a-InGaZnO4 at a low density of 4.75 g/cm³, O atom (bonded to 1 In and 2 Ga; 2.97 Å from the defect) at an O vacancy holding one H (charge +1; as H on metal; the missing O was bonded to 1 In, 1 Ga and 2 Zn; nearest metals Zn at 1.7 Å, Zn at 1.9 Å, Ga at 2.2 Å, In at 2.5 Å and Zn at 3.1 Å) | DFT-r2SCAN (remark: such values missed their lab check; a learned potential made the glass) | NQCC C_Q for ¹⁷O 6.28 MHz | EFG asymmetry parameter η 0.04